Computed values

crystal, symmetry, functional, result
NaAgMnBr6, P312, r2SCAN+U+rVV10, average Bader volume of Na 9.8 Å3; average Bader volume of Ag 16.5 Å3; average Bader volume of Mn 11.5 Å3; average Bader volume of Br 35.7 Å3
Hf1 S5 Y2, Pnma, DFT (r2SCAN), average Bader volume of Y 14.2 Å3; average Bader volume of Hf 12.1 Å3; average Bader volume of S 24.3 Å3
I6 Na3 Y1, C2, r2SCAN+rVV10, average Bader volume of Na 10.0 Å3; average Bader volume of Y 15.9 Å3; average Bader volume of I 54.0 Å3
yavapaiite-type BaGe(PO4)2, C2/m, DFT (r2SCAN), average Bader volume of Ba 24.7 Å3; average Bader volume of Ge 5.7 Å3; average Bader volume of P 2.8 Å3; average Bader volume of O 14.8 Å3
Co1 O5 Sr1 Te1, C2/c, r2SCAN+U, average Bader volume of Sr 17.0 Å3; average Bader volume of Co 11.6 Å3; average Bader volume of Te 8.5 Å3; average Bader volume of O 14.4 Å3
Mg1 Ni4 O8 Zn1, C2/m, r2SCAN+U, average Bader volume of Mg 4.6 Å3; average Bader volume of Zn 8.7 Å3; average Bader volume of Ni 7.7 Å3; average Bader volume of O 12.1 Å3
Cu14 Mn1 Rh1, Amm2, DFT (r2SCAN), average Bader volume of Mn 10.6 Å3; average Bader volume of Rh 15.9 Å3; average Bader volume of Cu 11.6 Å3
CrSeI, Cmcm, r2SCAN+rVV10, average Bader volume of Cr 10.9 Å3; average Bader volume of Se 27.1 Å3; average Bader volume of I 47.2 Å3